Computed values

- Al3As4In (space group No. 38), under biaxial strain of -1.5% in the (010) plane: DFT (PBEsol) energy relative to the unstrained cell 4.653 meV/atom, mean in-plane stress, positive in tension -2.055 GPa
- LaLi6P4Y (space group No. 10): SevenNet-0+D3(BJ) (machine-learned potential) (remark: without LO-TO splitting) highest zone-center phonon 436 cm⁻¹
- Cd2GaInO8Sc2 (space group No. 12), under biaxial strain of -3% in the (010) plane: rev-vdW-DF2 hole mass (harmonic mean over directions) 1.403 m_e
- BrNZr, two-dimensional crystal: DFT (PBE) lowest optical phonon at the zone centre (negative if imaginary) 42.91 cm⁻¹